Simulation summary

crystal & space group & method & remark & ΔE$_f$ [eV per atom] \\
\hline
rhombohedral CrTiSiN & R3m, rhombohedral & r2SCAN+rVV10 & doubtful: it includes the strain energy of another functional's geometry & -0.80 \\
monoclinic Sc$_6$Se$_2$S$_3$ & C2/m, monoclinic & PET-MAD-S 1.6 (machine-learned potential) & - & -1.83 \\
rhombohedral Zr$_2$WMo$_3$ & R$\bar{3}$m, rhombohedral & r2SCAN & - & -0.14 \\
trigonal GaAl$_2$N$_2$P & P3m1, trigonal & BEEF-vdW & doubtful: it includes the strain energy of another functional's geometry & -0.56 \\
tetragonal La$_6$Sn$_3$O$_2$ & I4/mmm, tetragonal & SevenNet-0 (machine-learned potential) & - & -1.62 \\
LaAg4In8 & C2/m & PET-MAD-S 1.6 (machine-learned potential) & - & -0.23 \\
monoclinic Ba$_3$Zn$_2$Pb$_4$ & C2/m, monoclinic & PET-OMAD-S (machine-learned potential) & - & -0.41 \\
monoclinic In$_2$Se$_3$S$_2$ & Cm, monoclinic & rev-vdW-DF2 & - & -0.30 \\